First-principles data

When MnCr3Hf2 in #12 is calculated with r2SCAN, the elastic stiffness C44 is 72.2 GPa, the elastic stiffness C55 is 80.7 GPa, the elastic stiffness C66 is 68.4 GPa, the elastic stiffness C15 is -12.9 GPa, the elastic stiffness C25 is 12.0 GPa and the elastic stiffness C35 is -20.9 GPa.
When GaCuMgSc in #216 is calculated with r2SCAN, the wavelength of the dip in R(λ) is 460 nm and the minimum reflectance of the dip is 39 %.
We ran r2SCAN on Al2CuFe in #225 and found that its compression modulus is 138 GPa.
We ran r2SCAN on Au2Cu2Hf in #166 and found that its Cu quadrupolar coupling constant CQ (absolute value) is 2.51 MHz and its highest pure quadrupole resonance frequency of copper is 1.25 MHz.